[LDA] P1 Ta1 (P-6m2, no. 187), on the lattice of MoP: near-Fermi-level density of states (DOS, window half-width ≈ 0.2 eV) = 0.157 states/eV per atom, ⟨v_F⟩ = 4.614 10⁵ m/s, directionally averaged bare plasma frequency = 2.571 eV, intraband plasma frequency ω_p (E ∥ ab) = 2.325 eV, ħω_p,c = 3.004 eV, orientationally averaged ρλ figure of merit = 38.00 10⁻¹⁶ Ω m²
[r²SCAN] PtCuAl (P3m1): near-Fermi-level density of states (DOS, window half-width ≈ 0.2 eV) = 0.418 states/eV per atom, ⟨v_F⟩ = 7.408 10⁵ m/s, shear modulus (VRH average) = 57.58 GPa, E_Hill = 154.9 GPa, elastic stiffness coefficient c11 = 233.9 GPa, elastic stiffness coefficient c12 = 125.5 GPa
[GGA-PBEsol] C1 Ge2 Si1 (P-4m2, no. 115), -1% uniaxial strain along [001]: near-Fermi-level density of states (DOS, window half-width ≈ 0.2 eV) = 0.065 states/eV per atom, shear modulus (VRH average) = 75.01 GPa, E_Hill = 184.4 GPa, elastic stiffness coefficient c11 = 202.0 GPa, elastic stiffness coefficient c12 = 56.57 GPa, elastic stiffness coefficient c13 = 75.19 GPa
[GGA-PBEsol] Pt1 Rh1 (P-3m1, no. 164): near-Fermi-level density of states (DOS, window half-width ≈ 0.2 eV) = 1.759 states/eV per atom, ⟨v_F⟩ = 3.294 10⁵ m/s, directionally averaged bare plasma frequency = 7.109 eV, intraband plasma frequency ω_p (E ∥ ab) = 7.365 eV, ħω_p,c = 6.569 eV, orientationally averaged ρλ figure of merit = 4.697 10⁻¹⁶ Ω m²
[GGA-PBE] Nb (Im-3m, no. 229), at 6 GPa: near-Fermi-level density of states (DOS, window half-width ≈ 0.2 eV) = 1.498 states/eV per atom, ⟨v_F⟩ = 5.682 10⁵ m/s
[GGA-PBE] NiRuCu2 (I4/mmm), on the lattice of NiAgCu2: near-Fermi-level density of states (DOS, window half-width ≈ 0.2 eV) = 1.140 states/eV per atom, ⟨v_F⟩ = 2.059 10⁵ m/s, spin polarisation near the Fermi level = -48.38 %, highest spin magnetic moment among all atomic sites = 1.341 Bohr magnetons
[GGA-PBE] Ga3 Pt2 (P-3m1, no. 164), -0.75% biaxial strain in the (0001) plane: near-Fermi-level density of states (DOS, window half-width ≈ 0.2 eV) = 0.225 states/eV per atom
[r²SCAN] TaW3 (Cmmm): near-Fermi-level density of states (DOS, window half-width ≈ 0.2 eV) = 0.355 states/eV per atom, ⟨v_F⟩ = 7.521 10⁵ m/s, shear modulus (VRH average) = 128.1 GPa, E_Hill = 334.6 GPa, directionally averaged bare plasma frequency = 6.562 eV, orientationally averaged ρλ figure of merit = 10.47 10⁻¹⁶ Ω m²
[revPBE] ordered Hf0.5Zr0.5C (P4/mmm, no. 123): near-Fermi-level density of states (DOS, window half-width ≈ 0.2 eV) = 0.139 states/eV per atom
[PW91] beta-Sn (I41/amd), at 2 GPa: near-Fermi-level density of states (DOS, window half-width ≈ 0.2 eV) = 0.484 states/eV per atom, ⟨v_F⟩ = 12.67 10⁵ m/s, directionally averaged bare plasma frequency = 9.058 eV, intraband plasma frequency ω_p (E ∥ ab) = 9.368 eV, ħω_p,c = 8.402 eV, orientationally averaged ρλ figure of merit = 8.357 10⁻¹⁶ Ω m²
[r²SCAN] rock-salt TiC (Fm-3m, no. 225): near-Fermi-level density of states (DOS, window half-width ≈ 0.2 eV) = 0.129 states/eV per atom, directionally averaged bare plasma frequency = 3.819 eV, orientationally averaged ρλ figure of merit = 23.34 10⁻¹⁶ Ω m²
[revPBE] Ti2AlN MAX phase, -1.2% biaxial strain in the (0001) plane: near-Fermi-level density of states (DOS, window half-width ≈ 0.2 eV) = 0.457 states/eV per atom
[r²SCAN] α-Ta2C (P-3m1), at 6 GPa: near-Fermi-level density of states (DOS, window half-width ≈ 0.2 eV) = 0.215 states/eV per atom, ⟨v_F⟩ = 5.025 10⁵ m/s, directionally averaged bare plasma frequency = 3.884 eV, intraband plasma frequency ω_p (E ∥ ab) = 3.744 eV, orientationally averaged ρλ figure of merit = 21.96 10⁻¹⁶ Ω m², ρλ figure of merit for basal-plane transport = 23.52 10⁻¹⁶ Ω m²
[GGA-PBEsol] CuIr (P-3m1): near-Fermi-level density of states (DOS, window half-width ≈ 0.2 eV) = 0.861 states/eV per atom, ⟨v_F⟩ = 4.092 10⁵ m/s, shear modulus (VRH average) = 109.7 GPa, E_Hill = 287.7 GPa, elastic stiffness coefficient c11 = 473.2 GPa, elastic stiffness coefficient c12 = 189.0 GPa
[r²SCAN] B2 W0.5Mo0.5 (Pm-3m, no. 221): near-Fermi-level density of states (DOS, window half-width ≈ 0.2 eV) = 0.485 states/eV per atom
[r²SCAN] alpha-WC, +2.4% uniaxial strain along [0001], other dimensions held: near-Fermi-level density of states (DOS, window half-width ≈ 0.2 eV) = 0.117 states/eV per atom, strain-induced change in total energy = 17.70 meV atom⁻¹, uniaxial tensile stress (negative in compression) = 22.18 GPa